Computed values

Within r²SCAN, an In atom (bonded to 6 O at 2.06 to 2.64 Å) in amorphous In2O3 (defect-free, quenched sample 5) (remark: such values missed their lab check, which had only other elements; a learned potential made the glass) is found to have a ¹¹⁵In quadrupolar coupling constant C_Q of -349 MHz and an electric field gradient asymmetry parameter of 0.05.

Within LAK on r2SCAN geometries, an In atom (bonded to 5 O; 3.77 Å from the defect) at an O vacancy (charge +2; the missing O was bonded to 1 In, 1 Ga and 2 Zn; nearest metals Ga at 2.3 Å, Zn at 2.3 Å, Zn at 2.5 Å, In at 2.6 Å and Zn at 3.1 Å) in amorphous 3:2:1 indium-gallium-zinc oxide (remark: such values missed their lab check, which had only other elements; a learned potential made the glass; the sign means little, as η is near 1) is found to have a ¹¹⁵In quadrupolar coupling constant C_Q of 290 MHz.

An In atom (bonded to 6 O; 3.49 Å from the defect) at an O vacancy holding two H (charge +2; as one H on metal and a hydroxyl; the missing O was bonded to 2 In and 1 Ga; nearest metals Ga at 1.8 Å, In at 2.0 Å, In at 2.3 Å, In at 3.2 Å and In at 3.5 Å) in amorphous 10:1:1 indium-gallium-zinc oxide was studied in LAK on r2SCAN geometries (remark: such values missed their lab check, which had only other elements; a learned potential made the glass; the sign means little, as η is near 1), where its ¹¹⁵In quadrupolar coupling constant C_Q equals -191 MHz.

An In atom (bonded to 5 O; 3.41 Å from the defect) at interstitial H (charge -1; as a hydroxyl; nearest metals Zn at 2.2 Å, In at 2.3 Å, In at 2.6 Å, In at 2.8 Å and In at 3.4 Å) in a-In-Zn-O (cation ratio In:Zn = 5:1) was studied in HSE06 on r2SCAN geometries (remark: such values missed their lab check, which had only other elements; a learned potential made the glass; it may ionize in a larger cell; metals trap two of the electrons, and in HSE06 such forms are almost never as stable as charge +1), where its ¹¹⁵In quadrupolar coupling constant C_Q equals -68 MHz.

An In atom (bonded to 5 O at 2.08 to 2.34 Å) in a-In-Ga-O (cation ratio In:Ga = 1:5) (defect-free, quenched sample 6) was studied in r²SCAN (remark: such values missed their lab check, which had only other elements; a learned potential made the glass), where its ¹¹⁵In quadrupolar coupling constant C_Q equals -194 MHz and its electric field gradient asymmetry parameter equals 0.72.

Within HSE06 on r2SCAN geometries, an In atom (bonded to 5 O at 2.05 to 2.24 Å) in a-In-Zn-O (cation ratio In:Zn = 1:2) (defect-free, quenched sample 4) (remark: such values missed their lab check, which had only other elements; a learned potential made the glass) is found to have a ¹¹⁵In quadrupolar coupling constant C_Q of -138 MHz.

An In atom (bonded to 6 O; 3.42 Å from the defect) at an O vacancy (charge +2; the missing O was bonded to 1 In, 1 Ga and 1 Zn; nearest metals In at 2.1 Å, Ga at 2.1 Å, Zn at 2.4 Å, In at 3.2 Å and Ga at 3.3 Å) in amorphous 3:1:1 indium-gallium-zinc oxide was studied in LAK on r2SCAN geometries (remark: such values missed their lab check, which had only other elements; a learned potential made the glass; the sign means little, as η is near 1), where its ¹¹⁵In quadrupolar coupling constant C_Q equals 140 MHz.

Within LAK on r2SCAN geometries, an In atom (bonded to 6 O; 3.97 Å from the defect) at interstitial H (charge +1; as a hydroxyl; nearest metals In at 2.6 Å, In at 2.8 Å, In at 2.8 Å, Ga at 3.3 Å and In at 3.6 Å) in a-In-Ga-O (cation ratio In:Ga = 2:1) (remark: such values missed their lab check, which had only other elements; a learned potential made the glass) is found to have a ¹¹⁵In quadrupolar coupling constant C_Q of -352 MHz.

An In atom (bonded to 5 O at 2.08 to 2.34 Å) in amorphous 5:1:6 indium-gallium-zinc oxide (defect-free, quenched sample 7) was studied in r²SCAN (remark: such values missed their lab check, which had only other elements; a learned potential made the glass), where its ¹¹⁵In quadrupolar coupling constant C_Q equals 246 MHz and its electric field gradient asymmetry parameter equals 0.58.

Within r²SCAN, an In atom (bonded to 6 O; 2.86 Å from the defect) at an O vacancy with one H 2.0 Å away (charge -1; as H on metal; the missing O was bonded to 3 In and 1 Zn; the metals nearest to the vacant site are Zn at 1.5 Å, In at 2.0 Å, In at 2.3 Å, In at 2.8 Å and In at 3.0 Å) in a-In-Zn-O (cation ratio In:Zn = 1:1) (remark: such values missed their lab check, which had only other elements; a learned potential made the glass; it may ionize in a larger cell; metals trap two of the electrons, and in HSE06 such forms are almost never as stable as charge +1) is found to have a ¹¹⁵In quadrupolar coupling constant C_Q of -166 MHz and an electric field gradient asymmetry parameter of 0.76.

An In atom (bonded to 5 O at 2.06 to 2.14 Å) in a-In-Zn-O (cation ratio In:Zn = 2:1) (defect-free, quenched sample 7) was studied in r²SCAN (remark: such values missed their lab check, which had only other elements; a learned potential made the glass), where its ¹¹⁵In quadrupolar coupling constant C_Q equals 148 MHz and its electric field gradient asymmetry parameter equals 0.47.

Within HSE06 on r2SCAN geometries, an In atom (bonded to 6 O at 2.06 to 2.63 Å) in amorphous In-Ga-Zn oxide (In:Ga:Zn = 2:1:3) (defect-free, quenched sample 3) (remark: such values missed their lab check, which had only other elements; a learned potential made the glass; the sign means little, as η is near 1) is found to have a ¹¹⁵In quadrupolar coupling constant C_Q of 342 MHz.

Within r²SCAN, an In atom (bonded to 6 O; 3.66 Å from the defect) at an O vacancy (charge 0; the missing O was bonded to 2 Ga and 1 Zn; nearest metals Ga at 1.5 Å, Ga at 1.6 Å, Zn at 2.2 Å, Zn at 3.6 Å and Zn at 3.6 Å) in amorphous In-Ga-Zn oxide (In:Ga:Zn = 1:4:1) (remark: such values missed their lab check, which had only other elements; a learned potential made the glass) is found to have a ¹¹⁵In quadrupolar coupling constant C_Q of -100 MHz and an electric field gradient asymmetry parameter of 0.89.

Within r²SCAN, an In atom (bonded to 6 O; 3.77 Å from the defect) at an O vacancy with one H 2.3 Å away (charge -1; as H on metal; the missing O was bonded to 3 In; the metals nearest to the vacant site are In at 1.3 Å, In at 2.0 Å, In at 2.5 Å, In at 3.7 Å and In at 3.8 Å) in a-In-Ga-O (cation ratio In:Ga = 3:1) (remark: such values missed their lab check, which had only other elements; a learned potential made the glass; the structure isn't a minimum in HSE06; it may ionize in a larger cell; metals trap two of the electrons, and in HSE06 such forms are almost never as stable as charge +1) is found to have a ¹¹⁵In quadrupolar coupling constant C_Q of -253 MHz and an electric field gradient asymmetry parameter of 0.47.

Within HSE06 on r2SCAN geometries, an In atom (bonded to 5 O; 2.58 Å from the defect) at an O vacancy (charge +2; the missing O was bonded to 3 In; nearest metals In at 2.5 Å, In at 2.6 Å, In at 3.0 Å, Zn at 3.2 Å and Zn at 3.4 Å) in amorphous In-Ga-Zn oxide (In:Ga:Zn = 3:1:2) (remark: such values missed their lab check, which had only other elements; a learned potential made the glass) is found to have a ¹¹⁵In quadrupolar coupling constant C_Q of -203 MHz.

An In atom (bonded to 5 O; 3.89 Å from the defect) at an O vacancy holding two H (charge 0; as two H on metals; the missing O was bonded to 1 In, 1 Ga and 2 Zn; nearest metals Ga at 1.6 Å, Zn at 1.9 Å, In at 2.5 Å, Zn at 2.7 Å and Zn at 3.4 Å) in amorphous 4:2:3 indium-gallium-zinc oxide was studied in LAK on r2SCAN geometries (remark: such values missed their lab check, which had only other elements; a learned potential made the glass), where its ¹¹⁵In quadrupolar coupling constant C_Q equals 235 MHz.